Simulation summary

tetragonal Hf0.5Zr0.5O2 (P42/nmc), in-plane lattice fixed to the polar phase's (001) plane at -3% biaxial strain, most stable orientation of this phase, one Hf16Zr16O64 special quasirandom structure
functional: LDA
remark: not checked against measurements
pseudocubic short-axis length: 4.847 Å
intermediate pseudocubic lattice constant: 5.042 Å
longest edge of the pseudocubic cell: 5.151 Å

CO adsorbed on Ru(0001) precovered with 9.8 CO per nm², 1.02 nm² cell
functional: rev-vdW-DF2
remark: this method missed its lab check on clean surfaces
surface binding energy of the adsorbate, Eb (negative if bound): -1.74 eV
change in adsorption energy relative to the clean surface (positive = weaker binding): 0.29 eV

bare TiN(100), reaction [C6H6N]* + Mo(NMe2)4 → NMe2* + [C6H6N]Mo(NMe2)3 (Mo(NMe2)4 = tetrakis(dimethylamido)molybdenum) at a full inhibitor layer of aniline (bound by aniline → C6H6N* + ½ H2; 4.5 per nm²), 1.78 nm² cell, gas at 10 Pa
functional: transition-state theory on r²SCAN+rVV10
remark: not checked against measurements; from a constrained structure, not a true saddle; its electronic state is in doubt; the final products' energy is unknown; with estimated vibrations
log₁₀ of the net reaction rate per surface site (s⁻¹) at 150 °C, side reactions ignored: -48.5
log₁₀ of the net reaction rate per surface site (s⁻¹) at 250 °C, side reactions ignored: -40.5
log₁₀ of the net reaction rate per surface site (s⁻¹) at 350 °C, side reactions ignored: -35.1

amorphous InGaO_x (In/Ga = 2/1), Ga atom (bonded to 5 O at 1.92 to 1.97 Å), quenched structure 1, no defects
functional: HSE06 on r²SCAN geometries
remark: such values missed their lab check; a learned potential made the glass
⁷¹Ga quadrupolar coupling constant C_Q: 21.9 MHz

amorphous WO3 with 4.1 OH per nm² (a model of tungsten's native oxide), reaction HfCp2Cl2 → Hf(C5H5)2Cl* + Cl* (HfCp2Cl2 = dichlorobis(cyclopentadienyl)hafnium), 1.46 nm² cell, gas at 10 Pa
functional: transition-state theory on rev-vdW-DF2//r²SCAN+rVV10
remark: this method missed its lab check on sticking probabilities; a lower path may exist; one patch of a glass that a learned potential made; the product can fall back, so it assumes a further step that takes 1 s; with estimated vibrations
log₁₀ of the net reaction rate per surface site (s⁻¹) at 150 °C, side reactions ignored: -5.2
log₁₀ of the net reaction rate per surface site (s⁻¹) at 250 °C, side reactions ignored: -7.1
log₁₀ of the net reaction rate per surface site (s⁻¹) at 350 °C, side reactions ignored: -8.4
log₁₀ of the net reaction rate per surface site (s⁻¹) at 450 °C, side reactions ignored: -9.4

diffusion of the Co vacancy in bulk CoSi2
functional: RPBE
remark: the same calculation in r2SCAN missed its lab check
Em: 2.32 eV

reaction acac* → CH3CCHC(CH3)O* + O* on Al-terminated θ-CuAl2(001), acac: acetylacetonate
functional: r²SCAN+rVV10//rev-vdW-DF2
remark: not checked against measurements; the surface itself rearranges
ΔE of reaction with adsorbates at infinite separation: -1.34 eV

aqueous cleavage of the Si-O bond of Si(CH3)(OH)2-OSiH3 (a cluster model of a low-k organosilicate) by water (helped by NH4⁺), plus 3 explicit H2O, etchant conc. 1 M, proceeding associatively
functional: PBE0-D3(BJ)/SMD//B3LYP-D4
remark: this method missed its lab check; the change with temperature is unreliable
decadic logarithm of the Eyring–Polanyi rate per bond in s⁻¹ at 80 °C with etchant at 1 mol dm⁻³: -4.5

Si dangling bond backed by two C and one N near the nitrided SiO2/4H-SiC(11-20) interface, 0.6 Å into the 4H-SiC from interface 1, total charge 0, reaction: Si• + HF → Si-F + H
functional: r²SCAN+rVV10
remark: one path at one site in one model; not checked against measurements
activation barrier in the forward direction: 0.73 eV

2×1-reconstructed Si(100) with each dimer atom terminated by one H, reaction Si-H* + SiH2(NEt2)2 → Si-SiH2(NEt2)* + HNEt2 (ligand exchange on a hydrogen-ended surface), lateral cell area of 1.18 nm²
functional: RPBE//r²SCAN+rVV10
remark: not checked against measurements; a higher saddle may lie on the way; a lower path may exist; crowded by its periodic images; the saddle covers only part of the step; the saddle may be that of another motion
activation energy with respect to the adsorbed reactant: 1.03 eV
transition state energy with respect to the isolated reactants: 1.53 eV
maximum uphill energy along the full pathway through desorption, from any state to any later one: 1.53 eV

ZB indium phosphide, silver atom occupying an indium lattice site, q = -2, defect density 1×10²⁰ cm⁻³, without phonon-carrier scattering
functional: r²SCAN + T-matrix and Boltzmann transport
remark: this method missed its lab check on dopants that give free carriers; the defect's scattering is probably a little low; the change in the bonds probably reaches beyond the atoms calculated
lattice thermal conductivity κL at 200 K: 43.6 W/(m K)
lattice thermal conductivity κL at 400 K: 23.7 W/(m K)
lattice thermal conductivity κL at 600 K: 15.9 W/(m K)

HfF4(100), reaction Hf* + 4 F* + CH3OH(g) → Hf vacancy + HfF3(OCH3)(g) + HF(g) at a top Hf atom (originally bonded to 6 F), 1.52 nm² cell
functional: RPBE//r²SCAN+rVV10
remark: r2SCAN+rVV10 missed its lab check on which materials etch
overall reaction energy per removed atom: 1.22 eV